WC run on tetragonal Sc2MnPd9 (P4/mmm, No. 123), Hf replacing Sc (Hf_Sc), 1 in 4 finished: electronic density of states near the Fermi level (within about 0.4 eV) = 0.725 states/eV per atom, spin polarization around the Fermi energy = 4.73 %, net spin magnetisation per cell = 8.638 μB, largest atomic spin magnetic moment = 3.952 μB
DFT-HSE06 run on Mo2Ir3Co3 (P-6m2), Cu substituting for Co, 1 in 9 finished: electronic density of states near the Fermi level (within about 0.4 eV) = 0.352 states/eV per atom, spin polarization around the Fermi energy = 1.13 %, net spin magnetisation per cell = 12.7 μB, largest atomic spin magnetic moment = 2.054 μB
DFT (LDA) run on trigonal SnSb11 (P3m1, No. 156) finished: electronic density of states near the Fermi level (within about 0.4 eV) = 0.270 states/eV per atom
TM run on orthorhombic LaPd4Ga (Cmmm, No. 65), Sn replacing Ga (Sn_Ga), 25% Sn finished: electronic density of states near the Fermi level (within about 0.4 eV) = 0.396 states/eV per atom
WC run on WPt6Ag (P4/mmm) finished: electronic density of states near the Fermi level (within about 0.4 eV) = 0.710 states/eV per atom
DFT (LDA) run on cubic TiFe4Zn (F-43m, No. 216) (remark: doubtful) finished: electronic density of states near the Fermi level (within about 0.4 eV) = 0.886 states/eV per atom, spin polarization around the Fermi energy = -18.60 %, largest atomic spin magnetic moment = 1.904 μB
r2SCAN+rVV10 run on tetragonal FeCu2Al4 (I4/mmm, No. 139), Co replacing Cu (Co_Cu), 25% Co finished: electronic density of states near the Fermi level (within about 0.4 eV) = 0.312 states/eV per atom, spin polarization around the Fermi energy = -20.11 %, net spin magnetisation per cell = 4.139 μB, largest atomic spin magnetic moment = 1.743 μB
WC run on monoclinic InGa3As3Bi (Cm, No. 8) finished: electronic density of states near the Fermi level (within about 0.4 eV) = 0.161 states/eV per atom
BEEF-vdW run on tetragonal Ta2Si (I4/mcm, No. 140), Li replacing Si (Li_Si), 1 in 8 finished: electronic density of states near the Fermi level (within about 0.4 eV) = 0.607 states/eV per atom
WC run on tetragonal Ni2AuIn (P4/mmm, No. 123) (remark: doubtful: the average over energy may be far from the value at the Fermi level itself, and can even change the other way) finished: electronic density of states near the Fermi level (within about 0.4 eV) = 0.597 states/eV per atom
optPBE-vdW run on In6Se3S5 (R3m) finished: electronic density of states near the Fermi level (within about 0.4 eV) = 0.332 states/eV per atom
DFT-r2SCAN run on Nb2O2F3 (C2/c), S substituting for O, 1 in 8 finished: electronic density of states near the Fermi level (within about 0.4 eV) = 0.299 states/eV per atom
v2-sregTM run on YPt2Pd (P4/mmm), neutral Y vacancy, 32-atom cell finished: electronic density of states near the Fermi level (within about 0.4 eV) = 0.801 states/eV per atom
DFT-r2SCAN run on triclinic Ti3Al7 (P-1, No. 2), neutral vacancy on the Al sublattice (V_Al) (site 1 of 4), 30-atom cell finished: electronic density of states near the Fermi level (within about 0.4 eV) = 0.447 states/eV per atom
HSEsol run on cubic Nb3Sn, Sr replacing Nb (Sr_Nb), 1 in 24 finished: electronic density of states near the Fermi level (within about 0.4 eV) = 0.726 states/eV per atom
optB88-vdW run on monoclinic Sc5Ir6Sn (C2/m, No. 12), neutral B interstitial defect (B_i), 24-atom cell finished: electronic density of states near the Fermi level (within about 0.4 eV) = 0.376 states/eV per atom
r2SCAN+SOC run on monoclinic Ta6SbAs8P3 (Cm, No. 8), far pair finished: electronic density of states near the Fermi level (within about 0.4 eV) = 0.132 states/eV per atom
DFT-HSE06 run on 211 MAX phase V2AlC, Cr replacing Al (Cr_Al), 25% Cr finished: electronic density of states near the Fermi level (within about 0.4 eV) = 0.401 states/eV per atom
rVV10 run on 2H-TaS2, I replacing S (I_S), 1 in 16 (remark: doubtful: the cells may differ in a second way, such as a distortion that only some of them made, so their differences needn't come from the stated change) finished: electronic density of states near the Fermi level (within about 0.4 eV) = 0.535 states/eV per atom
MGGAC run on L12 FePd3, Ta replacing Pd (Ta_Pd), 1 in 24 (remark: doubtful: the average over energy may be far from the value at the Fermi level itself, and can even change the other way) finished: electronic density of states near the Fermi level (within about 0.4 eV) = 0.693 states/eV per atom, spin polarization around the Fermi energy = -49.25 %
HSEsol run on tetragonal BaLaSb (I4/mmm, No. 139) finished: electronic density of states near the Fermi level (within about 0.4 eV) = 0.875 states/eV per atom
rSCAN run on monoclinic Al2In4N4SbP (Cm, No. 8) finished: electronic density of states near the Fermi level (within about 0.4 eV) = 0.046 states/eV per atom
DFT-r2SCAN run on rhombohedral Ca4Ni (R-3m, No. 166), Cu replacing Ni (Cu_Ni), 1 in 7 finished: electronic density of states near the Fermi level (within about 0.4 eV) = 0.708 states/eV per atom
DFT-HSE06 run on hexagonal Ta2Nb4CN5 (P-6m2, No. 187), neutral Nb antisite on the Ta site (Nb_Ta), 48-atom cell finished: electronic density of states near the Fermi level (within about 0.4 eV) = 0.222 states/eV per atom